Calculated properties

## the gas-phase dissociative electron attachment e⁻ + B(allyl)Cl2 → BCl2⁻ + allyl
r2SCAN-D4//ωB97X-D3(BJ) results
remark: not checked against measurements
thermochemical reaction threshold ΔE(0 K): 2.28 eV

## Σ3 (11-1)/(-1-15) ATGB with a [1-10] tilt axis in bcc-Ta
GGA-PBEsol results
remark: not checked against measurements
interfacial work of separation: 5.35 J m-2

## (2×2)-O/Ru(0001) (0.25 ML, hcp hollow), O atom (in CH3O3S; bonded to S, and to Ru of the surface; one of 3 alike) of reacted MeSO3H (split into CH3O3S (on Ru) and H (on O)), surface coverage 0.99 nm⁻²
r2SCAN+rVV10 results
remark: other products may be lower
internuclear distance of the oxygen-sulfur bond: 1.47 Å
oxygen–ruthenium bond distance to the surface: 2.19 Å
z − z(top heavy atom of the adsorbate-free surface): 1.0 Å

## gadolinium-doped AlN, rocksalt phase, doping level 8.33% of cation sites, cell and ions relaxed to zero stress, single Al44Gd4N48 SQS cell
HSE06 on r2SCAN+rVV10 geometries results
remark: not checked against measurements; 4f levels left out
valence-band maximum relative to that of the wurtzite phase, aligned at the anions: 0.67 eV
conduction band minimum relative to that of the wurtzite phase, anion-aligned: -0.32 eV

## amorphous InGaZnO4 surface at a coverage of 6.9 OH per nm², surface Zn atom (bonded to 4 O; 2.5 Å below the adsorbate-free surface's top heavy atom) beside the adsorbed product of the step O-H* + AlMe3 → O-AlMe2* + CH4, surface coverage 0.86 nm⁻²
PBEsol ΔSCF on r2SCAN+rVV10 geometries results
remark: its lab check passed, but had no case like this; one small patch, and a learned potential made the glass; the surface is metastable, as it has a lower form; its calibration, in a metal, may not carry over; the product may have lower forms
Zn 2p3/2 core ionization energy (relative to the vacuum level of the surface with no adsorbate, calibrated using one experimental peak): 1025.94 eV

## cobalt monosilicide (P2_13, #198), free-standing (100) slab, 0.66 nm thick,, 12-atomic-layer slab, both surfaces Co/Si-terminated and cut 0.87 Å above the next Co/Si layer, ordered H adlayer on the top surface at 5.2 atoms/nm²
PBEsol on rescaled r2SCAN geometries results
remark: not checked against measurements
E_ads per H atom (vs. ½ H2, negative = exothermic, ZPE excluded): -0.26 eV

## Pca2_1 Hf0.5Zr0.5O2:(Gd,Sc) with 3.12% Gd and 3.12% Sc on the cation sublattice and 1.56% charge-compensating V_O on the O sublattice, zero external stress, single Hf15Zr15GdScO63 SQS cell, concerted ferroelectric switching by O migration across the cation layers via Pbcm
HSE06 on r2SCAN+rVV10 geometries results
remark: not checked against measurements
ferroelectric switching barrier: 175.9 meV per formula unit

## amorphous In2O3, O atom (bonded to 4 In; to 3 In without the defect; 2.67 Å from the defect) at interstitial H (charge -1; as H on metal; nearest metals In at 2.0 Å, In at 2.0 Å, In at 2.6 Å, In at 2.8 Å and In at 3.4 Å)
HSE06 on r2SCAN geometries results
remark: such values missed their lab check; a learned potential made the glass; usually not the lowest form at this charge
¹⁷O quadrupole coupling constant (C_Q): 2.01 MHz

## clean (100)-oriented TiN surface, bis(ethylcyclopentadienyl)ruthenium adsorbed on a full inhibitor layer of 1,3-dimethylimidazol-2-ylidene (bound by IMe → C5H7N2* + ½ H2; 3.4 per nm²), lateral cell area: 1.78 nm²
transition-state theory on optB88-vdW//r2SCAN+rVV10 results
remark: not checked against measurements; its electronic state is in doubt; with estimated vibrations
Arrhenius E_a for molecular desorption at 250 °C: 0.86 eV
common logarithm of k_des in s⁻¹ for the molecularly adsorbed species leaving intact at 150 °C: 7.9
common logarithm of k_des in s⁻¹ for the molecularly adsorbed species leaving intact at 250 °C: 9.9
common logarithm of k_des in s⁻¹ for the molecularly adsorbed species leaving intact at 350 °C: 11.2

## Y3PbC (Pm-3m, #221)
r²SCAN results
unit-cell edge length a: 4.908 Å

## selenium-doped GaAs (F-43m) with a dopant concentration of 8.1×10²⁰ atoms/cm³ (3.7% of the arsenic replaced), regularly spaced neutral dopants, constrained to the pristine r2SCAN cell, no SO coupling
HSE06 on r2SCAN geometries results
remark: this method missed its lab check; the sampled k-points may miss some valleys
absorption-edge upshift ΔE (undoped host + jellium, same electron concentration n): 0.783 eV
electron optical mass in the jellium-doped pure host at equal carrier density: 0.202 m_e
unscreened ħω_p (undoped host, same electron count, jellium background): 2.36 eV

## Al8Mo3 (C2/m, #12), aluminum-on-molybdenum-site plus molybdenum monovacancy pair, unit cell angle β = 101°
GGA-PBEsol results
remark: the same calculation in r2SCAN missed its lab check on diffusion in compounds
effective formation energy at 300 °C and exact stoichiometry: 3.22 eV

## gas-phase reaction Al(MeCp)(CH3)2 → AlH(CH3)2 + cyclo[C(CH2)CHCHCHCH]
r2SCAN+rVV10//PBE0-D3(BJ) results
remark: the same calculation in ωB97M-V missed its lab check
heat of reaction, ΔH, at 298 K: 204.3 kJ/mol

## the reaction Co(acac)2* → Co(CH3C(O)CHC(CH2)O)(acac)* + H* on Si-terminated CoSi2(111), acac: acetylacetonate
optB88-vdW//rev-vdW-DF2 results
remark: this method puts whole depositions too far uphill
ΔE of reaction with adsorbates at infinite separation: -0.38 eV

## amorphous mixed oxide of indium, gallium and zinc in the atomic proportions 3:1:2, In atom (neighbours O at 2.05, 2.14, 2.15, 2.15 and 2.31 Å; nearest metal In at 3.20 Å; 2.2 Å from the defect) at an O vacancy (charge +1; the missing O was bonded to 3 In; nearest metals In at 2.0 Å, In at 2.0 Å, In at 2.2 Å, Ga at 3.5 Å and Zn at 3.7 Å)
r²SCAN results
remark: not checked against measurements; a learned potential made the glass; this method's Ga and In couplings were 30 to 70% too small in two measured radicals; the isotropic part lacks core polarization; this form is never the stable one in HSE06
a_iso(¹¹⁵In): 382 MHz
smallest-magnitude eigenvalue of the In-115 hyperfine matrix: 366 MHz
principal hyperfine parameter A_ii of ¹¹⁵In (second largest in magnitude): 369 MHz
principal ¹¹⁵In hyperfine coupling constant of greatest magnitude: 412 MHz

## amorphous mixed oxide of indium, gallium and zinc in the atomic proportions 2:2:1, O atom (bonded to 2 In and 2 Ga at 1.95 to 2.42 Å), defect-free, melt-quenched sample 5
r2SCAN with semicore states results
remark: such values missed their lab check; a learned potential made the glass
¹⁷O quadrupole coupling constant (C_Q): -2.05 MHz